[SevenNet-0 (machine-learned potential)] Lu6WS12 (R-3): volume per atom = 22 A^3/atom
[M05] pyrite-type SiN₂, uniaxially strained by -2% along [111]: theoretical direct gap E_g,dir = 7.920 eV